First-principles data

formula, case, functional, remark, result
180° domain wall on (010) in polar orthorhombic (Pca21) Hf0.750Ce0.250O2, "opposite tetragonal pattern on the two sides, polar layers in registry, local Pbca structure, one random alloy configuration, 168-site supercell", HSE06 on r2SCAN+rVV10 geometries, not checked against measurements, domain-wall energy 6 mJ/m²
180° domain wall on (010) in polar orthorhombic (Pca21) Zr0.821Ti0.179O2, "opposite tetragonal pattern on the two sides, polar layers in registry, local Pbca structure, one random alloy configuration, 168-site supercell", HSE06 on r2SCAN+rVV10 geometries, not checked against measurements, domain-wall energy 40 mJ/m²
180° domain wall on the (11-20) plane in wurtzite Al0.083In0.917N, "(11-20) armchair IDB, one 240-site random-alloy cell", HSE06 on r2SCAN+rVV10 geometries, not checked against measurements, domain-wall energy 242 mJ/m²; average barrier to domain-wall displacement by one step with the wall constrained to stay planar 229 mJ/m²